Calculated properties

1. amorphous In-Ga-Zn oxide (In:Ga:Zn = 3:2:1), O atom (bonded to 3 In and 1 Zn; 2.86 Å from the defect) at an O vacancy holding one H (charge +1; as H on metal; the missing O was bonded to 2 In, 1 Ga and 1 Zn; nearest metals In at 2.0 Å, In at 2.1 Å, Ga at 2.7 Å, Zn at 2.9 Å and Zn at 3.0 Å): r2SCAN (remark: such values missed their lab check; a learned potential made the glass; the sign means little, as η is near 1) quadrupole coupling C_Q of ¹⁷O 3.05 MHz, field-gradient asymmetry η 0.94